{"compound": "ErH2 on AlGaAs2(001)", "method": "r2SCAN with HSE06 band edges", "remark": "this method failed its lab check; 4f levels left out", "n-type Schottky barrier height [eV]": 0.56, "p-type Schottky barrier height [eV]": 1.18}
{"compound": "P4/nmm HfSiS(001) on Fd-3m Gd2Ti2O7(100)", "method": "r2SCAN+rVV10 with HSE06 band edges", "remark": "this method failed a lab check: a barrier's change between two metals on one substrate; 4f levels left out", "n-type Schottky barrier height [eV]": 0.50, "p-type Schottky barrier height [eV]": 3.99}